Calculated properties

the reaction star-C4* → CCC* + C* on Mo(321) (star-C4: three bare carbon atoms around a fourth) was studied in rev-vdW-DF2 (remark: not checked against measurements), where its ΔE_rxn (species adsorbed separately) equals -1.31 eV.
An O atom (bonded to 1 In, 1 Ga and 1 Zn; 3.81 Å from the defect) at an O vacancy holding two H (charge +2; as one H on metal and a hydroxyl; the missing O was bonded to 2 In, 1 Ga and 1 Zn; nearest metals Ga at 1.9 Å, Zn at 2.1 Å, In at 2.3 Å, In at 2.5 Å and Zn at 3.3 Å) in amorphous InGaZnO4 (cooled at 3 K/ps) was studied in r2SCAN (remark: such values missed their lab check; a learned potential made the glass), where its ¹⁷O QCC (C_Q) equals -3.19 MHz and its electric field gradient asymmetry parameter equals 0.85.
Within scalar-relativistic LDA, a free pair of neutral iron and thallium atoms (lowest state found, referenced to the free atoms) (remark: not checked against measurements; lacks spin-orbit coupling, which matters here) is found to have an interaction energy at a separation of 1.6 Å of 11.81 eV, an interaction energy at a separation of 1.8 Å of 3.390 eV, an interaction energy at a separation of 2 Å of -0.249 eV, an interaction energy at a separation of 2.2 Å of -1.784 eV and an interaction energy at a separation of 2.4 Å of -2.359 eV.
an adlayer of OH on Al-terminated θ-CuAl2(001) (1.46 nm² cell) was studied in r2SCAN+rVV10//rev-vdW-DF2 (remark: not checked against measurements; lies above a mixture of thinner and denser layers in rev-vdW-DF2), where its mean formation energy per adsorbate at 2.7 per nm², against H2O(g) and H2(g) equals -1.71 eV.
Within B2GP-PLYP-D3(BJ)//ωB97X-D3(BJ), gaseous WHCl3 (name: trichlorohydridotungsten) (remark: not checked against measurements) is found to have a vertical ionization energy of 8.30 eV, an IE_ad of 8.11 eV, a vertical electron affinity of 1.30 eV, an EA_ad of 1.78 eV and an anion vertical electron detachment energy (VEDE) of 2.46 eV.
Within r2SCAN ΔSCF on r2SCAN+rVV10 geometries, a Cl atom (bonded to Hf; accepting an H bond from N, accepting an H bond from O; one of 4 alike) of intact adsorbed HfCl4 on β-Si3N4 (0001) with surface densities of 6.0 nm⁻² for OH and 6.0 nm⁻² for NH (at a coverage of 0.67/nm²) (remark: not checked against measurements; the surface is metastable, as it has a lower form; a bond of the surface opens) is found to have a ΔEB(Cl 2p3/2) relative to Hf-bonded Cl in HfCl4 gas of -1.74 eV, a Cl 2p3/2 CLS in the initial-state approximation, relative to Cl bonded to Hf in isolated HfCl4 molecules of -0.72 eV and an electronic relaxation part of the chlorine 2p3/2 XPS shift, referenced to Cl attached to Hf in HfCl4 vapour of -1.02 eV.
An In atom (bonded to 6 O at 2.16 to 2.37 Å) in amorphous In-Zn oxide (In:Zn = 2:1) (defect-free, quenched sample 1) was studied in r2SCAN with semicore states (remark: such values missed their lab check, which had only other elements; a learned potential made the glass), where its C_Q(¹¹⁵In) equals 196 MHz.
Within CCSD(T)//PBE0-D3(BJ), the gas-phase reaction NbCl5(OMe2) → NbCl5 + Me2O (remark: not checked against measurements) is found to have a bond dissociation enthalpy at 298 K of 79.3 kJ mol⁻¹.